Simulation summary

Crystal	Symmetry	Functional	Result
ethanol (C2H6O)	Pc	r2SCAN+rVV10	average net Bader charge per C atom 0.25 e; average net Bader charge per H atom 0.12 e; average net Bader charge per O atom -1.20 e
tetragonal Sc4Sb2N	I4/mmm	r²SCAN	incompressibility 92 GPa